Crystal  Space group  System  Functional  Remark  Result
gas-phase reaction between WO2Cl2 and SiH2Cl2 yielding the addition product WO(SiH2ClO)Cl3  -  -  transition-state theory with Eckart tunneling on ωB97M-V//ωB97X-D3(BJ)  not checked against measurements; may be far slower at low pressure  log10 of the reaction probability per collision (100 °C, high-pressure limit) -12.5; log10 of the reaction probability per collision (200 °C, high-pressure limit) -11.1; log10 of the reaction probability per collision (300 °C, high-pressure limit) -10.2; log10 of the reaction probability per collision (400 °C, high-pressure limit) -9.6
wurtzite AlN  P63mc  As on N's site, charge +3, spin 1/2, about C1 symmetry, nucleus: Al with 3 N at 1.83 to 1.87 Å and 1 As at 2.28 Å, 2.28 Å from the atom with the most spin  r2SCAN on HSE06 geometries  -  quadrupole coupling eQVzz/h of ²⁷Al 11.0 MHz; net spin on the atom (in its Voronoi cell) 0.001 electrons
hexagonal carborundum  P63mc  slip by 1/3[2-1-10] on the (0001) plane, 4H, shuffle-set plane, in-plane biaxial tension, ε = +2%  LDA on r2SCAN geometries  not checked against measurements  unstable stacking fault energy (also relaxed sideways) 3776 mJ/m²
orthorhombic Lu7Te  Cmcm  r2SCAN-optimized geometry with lattice parameters a < b < c  DFT-PBEsol  a lower, magnetic state may exist  product ρλ of resistivity and mean free path (constant mean free path, along a) 13.7 ×10⁻¹⁶ Ω m²; product ρλ of resistivity and mean free path (constant mean free path, along b) 57.0 ×10⁻¹⁶ Ω m²; product ρλ of resistivity and mean free path (constant mean free path, along c) 55.6 ×10⁻¹⁶ Ω m²; product ρλ of resistivity and mean free path (constant mean free path, from the conductivity's mean over directions) 27.6 ×10⁻¹⁶ Ω m²
reaction FeO(OH)2(g) + e⁻ → Fe(OH)2(g) + O⁻(g)  -  -  B2GP-PLYP-D3(BJ)//ωB97X-D3(BJ)  not checked against measurements; the double hybrid and the other functionals disagree; spin-contaminated  thermochemical threshold energy at 0 K 0.41 eV
amorphous InGaZnO4 with a low mass density of 5.53 g cm⁻³  -  In atom (bonded to 5 O; 3.94 Å from the defect) at an O vacancy holding one H (charge +1; as H on metal; the missing O was bonded to 1 Ga and 2 Zn; nearest metals Ga at 1.7 Å, Zn at 1.8 Å, Zn at 2.4 Å, Zn at 3.3 Å and Zn at 3.4 Å)  DFT-r2SCAN  not checked against measurements; a learned potential made the glass; without the cell's charged background, about 0.2 eV higher per unit of positive charge; with the core hole its sign may differ  initial-state In 1s binding-energy shift (relative to its element's mean in the defect-free film) -0.16 eV; initial-state In 1s binding-energy shift (relative to the same atom without the defect) -0.33 eV
α-cristobalite SiO2(101) with 4.9 single silanols per nm²  -  etch step (*O)3Si(CF3) + HCl(g) → (*O)3SiCl + CHF3(g) (HCl replacing CF3), 1.63 nm² cell  transition-state theory on RPBE//r2SCAN+rVV10  r2SCAN+rVV10 missed its lab check on barriers  log10 of the rate of crossing the barrier in s⁻¹ (from the gas at 1 Torr, per free site, 25 °C) -43.6; log10 of the rate of crossing the barrier in s⁻¹ (from the gas at 1 Torr, per free site, 250 °C) -23.6; log10 of the rate of crossing the barrier in s⁻¹ (from the gas at 1 Torr, per free site, 600 °C) -12.8
(0001) surface of β-Si3N4 terminated by OH (6.0 nm⁻²) and NH (6.0 nm⁻²)  -  etch step (*N)2(*NH)Si(OH) + HF(g) + HF(g) → (*N)2SiF(OH)···*NH2 + HF(g) (HF adding across the Si-N back bond (to *NH), with a second HF as the proton's relay), A_cell = 1.50 nm²  r2SCAN+rVV10  one edge is a state of the slab's back; the surface is metastable, as it has a lower form  highest occupied level of the slab (before the step, relative to vacuum) -6.62 eV; lowest unoccupied level of the slab (before the step, relative to vacuum) -1.99 eV; highest occupied level of the slab (after the step, with any gaseous product gone, relative to vacuum) -6.23 eV; lowest unoccupied level of the slab (after the step, with any gaseous product gone, relative to vacuum) -1.60 eV
polar orthorhombic ZrO2 (space group Pca2₁)  -  (011) film, equibiaxial strain +1% (tensile positive)  DFT (LDA)  not checked against measurements  lattice constant a 5.266 Å; lattice constant b 5.015 Å; lattice constant c 5.037 Å
dissociative electron ionisation of an isolated CI3 molecule giving neutral CI2, I⁺ and 2 outgoing electrons  -  -  PBE0-D3(BJ)//ωB97X-D3(BJ)  not checked against measurements  thermochemical threshold energy at 0 K 12.45 eV
Ge(110) covered with hydrogen except at the reacting site  -  band of the bend of H bonded to Ge and Si (the higher in wavenumber of 2 such; one mode per cell) at the reacting site after the step SiH3* → SiH* + H2(g) (at two bonded surface atoms (Ge-SiH3 and Ge-H)), 1.4 nm² per periodic cell  DFT-PBEsol  not checked against measurements; the product may have lower forms  infrared intensity (per cell, field normal to the surface) 0.1 km/mol
wurtzite beryllium monoxide  -  missing Be atom (v_Be), most stable geometry for each charge state  DFT-r2SCAN  not checked against measurements  lowest principal value of the elastic dipole (positive if it expands the crystal) (charge -2, Fermi level at the valence band top) -2.2 eV; middle principal value of the elastic dipole (positive if it expands the crystal) (charge -2, Fermi level at the valence band top) 11.9 eV; highest principal value of the elastic dipole (positive if it expands the crystal) (charge -2, Fermi level at the valence band top) 11.9 eV
gas-phase dissociative ionization e⁻ + Mg(OH)(OEt) → Mg(OH) + OEt⁺ (rearranged) + 2 e⁻  -  -  CCSD(T)//ωB97X-D3(BJ)  not checked against measurements  thermochemical threshold energy at 0 K 10.47 eV
alpha-aluminium oxide  R-3c  C-Si pair (C_Al–Si_Al), charge +2, atom: Si with 6 O at 1.78 to 1.86 Å, part of the defect  DFT-r2SCAN  -  Bader charge of Si (ground state) 3.22 e
gas-phase ligand exchange Ru(CH3)Cp(CO)2 + Si2H6 → RuHCp(CO)2 + CH3SiH2SiH3  -  -  PBE0-D3(BJ)//ωB97X-D3(BJ)  not checked against measurements; part of the path wasn't followed, so the barrier may be higher  activation enthalpy at 298 K (from separated reactants, singlet path) 164.3 kJ/mol
isolated system of one neutral iron atom and one neutral gallium atom  -  lowest electronic state found, interaction energy divided by the bare nuclear Coulomb repulsion  scalar-relativistic r2SCAN  not checked against measurements  screening function (1.2 Å apart) 0.00373; screening function (1.3 Å apart) 0.00248; screening function (1.4 Å apart) 0.00162; screening function (1.5 Å apart) 0.00103; screening function (1.6 Å apart) 0.000611; screening function (1.8 Å apart) 0.000117
the reaction CH3C(CH)C(CH2)CH3* → CH3C(C)C(CH2)CH3* + H* on Ru(0001)  -  -  RPBE//rev-vdW-DF2  not checked against measurements  reaction energy (each species adsorbed separately) -0.33 eV
amorphous HfO2 sandwiched between two W(110) electrodes  -  Hf atom (bonded to 7 O at 2.05 to 2.33 Å; 5.5 Å into the amorphous HfO2 from the electrode's outer plane) in a stack  DFT-r2SCAN  one small model of the interface; the stack has a lower, rebuilt form  Bader charge of Hf (ground state) 2.69 e
H-covered Si0.5Ge0.5(100) surface (2×1, 1 H on each dimer atom)  -  etch step (*Ge)2(*GeH)Si(OH) + H2O(g) + H2O(g) → (*Ge)2Si(OH)2 + *GeH2 + H2O(g) (H2O breaking the Si-Ge dimer bond, with a second H2O as the proton's relay), fourfold-coordinated Si, initially 1.66 Å from O and 2.39/2.39/2.46 Å from its Ge neighbors, 2.46 Å bond dissociates, 1.22 nm² simulation cell  rev-vdW-DF2//r2SCAN+rVV10  not checked against measurements; one random arrangement of the alloy  co-adsorption energy of both molecules before reaction (negative if bound) -0.85 eV; reaction energy (from the separated reactants to the separated products) -0.84 eV; reaction energy (from the separated reactants to the separated products, at the best site found) -0.90 eV; reaction energy (from the separated reactants to the adsorbed products, before desorption) -1.03 eV; desorption energy of the gaseous product 0.19 eV
Al-doped tetragonal (P42/nmc) HfO2 with Al on 6.25% of cation sites and compensating vacancies on 1.56% of O sites  -  epitaxially strained to the (111) plane of the polar phase at +3% biaxial strain, in its own lowest-energy orientation, single Hf30Al2O63 SQS  DFT (LDA)  the same calculation in r2SCAN+rVV10 missed its lab check; the tetragonal cell is distorted, and is tetragonal only on average  energy relative to the monoclinic film 40.1 meV per formula unit
CCCHO(ads) → CHCC(ads) + O(ads) on the Rh(211) surface  -  -  r2SCAN+rVV10//rev-vdW-DF2  not checked against measurements; the slab's lower magnetic state isn't used  reaction energy (each species adsorbed separately) -0.20 eV
amorphous Na2Si2O5  -  reaction Si-O + H2O → Si-OH + H-O of one molecule with one Si-O bond, at one 1.57 Å bond picked for a low transition state, with the attacked Si bonded to 4 O, and the leaving O to 1 Si and 3 Na at angles of 119°, 119° and 120° to the bond  r2SCAN on r2SCAN+rVV10 geometries  barely checked against measurements; a learned potential made the glass; other bonds change too; probably about 0.2 eV too low, to judge by coupled cluster on molecules; the search is unsure in glasses with a metal; includes the molecule's move from another atom, where it may react more easily; the attacked bond doesn't fully break  activation barrier (from the molecule's lowest state beside the bond) 1.18 eV
NHN(ads) → N2(ads) + H(ads) on the W(110) surface  -  -  RPBE//rev-vdW-DF2  -  activation barrier from the adsorbed reactant 1.20 eV
decomposition of surface-bound CH2NH2 to surface-bound CH2 and NH2 on silicon-terminated tetragonal MoSi2(112)  -  -  RPBE//rev-vdW-DF2  -  activation barrier from the adsorbed reactant 1.11 eV